At the RPBE//r²SCAN+rVV10 level, the reaction O-H* + MgCp2 → O-Mg(C5H5)* + CpH (first ligand exchange) on α-cristobalite SiO2(101) with 4.9 single silanols per nm² (1.63 nm² cell) (remark: r2SCAN+rVV10 missed its lab check on barriers) shows a surface reaction barrier from the adsorbed reactant, E_act of 0.31 eV, an E_TS relative to separated reactants of 0.57 eV, an E_b,rev referenced to the adsorbed products of 0.64 eV and an effective energy barrier including the desorption step (largest climb from any state to any later state) of 0.57 eV.